Simulation summary

amorphous InGaZnO4 bearing 6.9 OH groups per square nanometer, Zn atom (bonded to 2 C, and to O of the surface) of intact adsorbed ZnMe2, at a coverage of 0.86/nm² by HSE06 ΔSCF on r2SCAN+rVV10 geometries (remark: not checked against measurements; one small patch, and a learned potential made the glass; the surface is metastable, as it has a lower form) -> core-level Zn 2p3/2 binding-energy shift (relative to Zn bonded to 2 C in gaseous ZnMe2) -2.14 eV